Computed values

tetragonal CaHf2Ir2 intermetallic [I4/mmm, #139], (100) face, slab thickness = 8.8 Å by optB86b-vdW => average DOS within approximately ±0.2 eV of the Fermi level 0.840 states/eV per atom
tetragonal Si2C [I41/amd, #141], (110) face, slab thickness = 5.7 Å by DFT-LDA => average DOS within approximately ±0.2 eV of the Fermi level 0.383 states/eV per atom
NbPt2 [Immm], (100) surface, 7.0 Å film by hybrid DFT (HSE06) => average DOS within approximately ±0.2 eV of the Fermi level 0.630 states/eV per atom
tetragonal magnesium germanide Mg3Ge2 [P43212, #96], (101) face, slab thickness = 9.9 Å by rMS-RPBEl => average DOS within approximately ±0.2 eV of the Fermi level 0.233 states/eV per atom
tetragonal LaNiCuAl2 intermetallic [P4/nmm, #129] by optB86b-vdW => average DOS within approximately ±0.2 eV of the Fermi level 0.869 states/eV per atom
scandium arsenide ScAs, (001)-oriented film, film thickness ~14 Å by N12-SX => average DOS within approximately ±0.2 eV of the Fermi level 0.067 states/eV per atom
cubic IrRhZnGa intermetallic [F-43m, #216], (110) face, slab thickness = 4.2 Å by r²SCAN+SOC => average DOS within approximately ±0.2 eV of the Fermi level 0.874 states/eV per atom
MnFe2CoPt2 [P4mm] by rMS-RPBEl => average DOS within approximately ±0.2 eV of the Fermi level 0.883 states/eV per atom, spin polarization near the Fermi level 35.90 %, largest atomic spin magnetic moment 3.004 μB
tetragonal Zr6MoRh intermetallic [I4/mmm, #139] by WC => average DOS within approximately ±0.2 eV of the Fermi level 1.097 states/eV per atom
tetragonal Nb2CrRu intermetallic [P4/mmm, #123], (110) face, slab thickness = 4.4 Å by DFT (PBEsol) => average DOS within approximately ±0.2 eV of the Fermi level 1.151 states/eV per atom, spin polarization near the Fermi level -11.09 %, largest atomic spin magnetic moment 1.150 μB
rhombohedral Mg8ScPt6 intermetallic [R-3, #148], (10-11) face, slab thickness = 12.3 Å by hybrid DFT (HSE06) => average DOS within approximately ±0.2 eV of the Fermi level 0.328 states/eV per atom
tetragonal Ca5AuZn4 intermetallic [P4/mmm, #123], (110) face, slab thickness = 10.2 Å by SG4 => average DOS within approximately ±0.2 eV of the Fermi level 0.847 states/eV per atom
barium silver gallium germanide BaAg2GaGe, (100)-oriented film, thickness ≈ 9 Å, indices referred to the ordered cell, Au substituted for the outermost Ag by DFT (r2SCAN) (remark: doubtful) => average DOS within approximately ±0.2 eV of the Fermi level 0.487 states/eV per atom
tetragonal HfZr2Ga2 intermetallic [P4/mbm, #127] by r²SCAN+rVV10 => average DOS within approximately ±0.2 eV of the Fermi level 1.069 states/eV per atom
monoclinic ruthenium rhodium telluride RuRhTe4 [P21/c, #14], (001) face, slab thickness = 12.8 Å by DFT (PBEsol) => average DOS within approximately ±0.2 eV of the Fermi level 0.465 states/eV per atom
MgYPt2 intermetallic, (110)-oriented film, thickness ≈ 7 Å, In substituted for the outermost Mg by LDA (VWN) => average DOS within approximately ±0.2 eV of the Fermi level 0.361 states/eV per atom
trigonal TaZr2C2N [P3m1, #156], (11-20) face, slab thickness = 6.5 Å by DFT (r2SCAN) => average DOS within approximately ±0.2 eV of the Fermi level 0.405 states/eV per atom
Ca2ScO3 [Immm], (001) surface, 4.9 Å film by HSE03 => average DOS within approximately ±0.2 eV of the Fermi level 0.322 states/eV per atom
orthorhombic manganese boride Mn3B4 [Immm, #71], (100) face, slab thickness = 5.8 Å by DFT (PBEsol) => average DOS within approximately ±0.2 eV of the Fermi level 0.593 states/eV per atom, spin polarization near the Fermi level 6.82 %, largest atomic spin magnetic moment 2.972 μB
Ag2Cu3Al intermetallic, (001)-oriented film, thickness ≈ 13 Å, indices referred to the ordered cell, Ni substituted for the outermost Ag by hybrid DFT (HSE06) => average DOS within approximately ±0.2 eV of the Fermi level 0.300 states/eV per atom
trigonal Ti2Co3Ga intermetallic [P-3m1, #164], (10-10) face, slab thickness = 3.5 Å by r²SCAN+rVV10 (remark: doubtful) => average DOS within approximately ±0.2 eV of the Fermi level 0.728 states/eV per atom, spin polarization near the Fermi level -16.34 %, largest atomic spin magnetic moment 1.558 μB
tetragonal RhAg2Zn5 intermetallic [I4/mmm, #139], (100) face, slab thickness = 9.8 Å by DFT (PBEsol) => average DOS within approximately ±0.2 eV of the Fermi level 0.268 states/eV per atom
hexagonal ScZn2 intermetallic [P63/mmc, #194], (10-10) face, slab thickness = 13.5 Å by DFT (r2SCAN) => average DOS within approximately ±0.2 eV of the Fermi level 0.786 states/eV per atom
Ni3ZnAl2 [P4/mmm], (110) surface, 6.1 Å film by DFT-LDA => average DOS within approximately ±0.2 eV of the Fermi level 0.425 states/eV per atom